At the DFT (r2SCAN) level, GdTlCs2O4 (P2_1) (remark: the magnetic order is undecided) shows a magnetic moment of 0.88 Bohr magnetons per atom. According to r2SCAN+rVV10, red mercuric iodide has a magnetic moment of 0.00 Bohr magnetons per atom. At the hybrid DFT (HSE06) level, ZrGe2O6 (C2/m) shows a magnetic moment of 0.00 Bohr magnetons per atom. According to DFT (r2SCAN), Zn2PtGd (I4/mmm) has a magnetic moment of 0.00 Bohr magnetons per atom. According to r2SCANh, SrBi2O6 (P-31m) has a magnetic moment of 0.00 Bohr magnetons per atom. According to DFT (r2SCAN), Ni4MgLaH7 (F-43m) (remark: the magnetic order is undecided) has a magnetic moment of 0.00 Bohr magnetons per atom. According to DFT (r2SCAN), LuZn3 (Cmcm) has a magnetic moment of 0.00 Bohr magnetons per atom. At the DFT (r2SCAN) level, MgCa2P2 (Pmc2_1) shows a magnetic moment of 0.00 Bohr magnetons per atom. According to DFT (PBEsol), PdNi (P4/nmm) has a magnetic moment of 0.49 Bohr magnetons per atom. At the DFT (r2SCAN) level, SnPdRhLu (F-43m) shows a magnetic moment of 0.00 Bohr magnetons per atom. At the r2SCAN+rVV10 level, Ca2SnCl6 (R-3) shows a magnetic moment of 0.00 Bohr magnetons per atom. At the r2SCAN+U level, CoAg3F6 (P2_1/c) shows a magnetic moment of 0.00 Bohr magnetons per atom.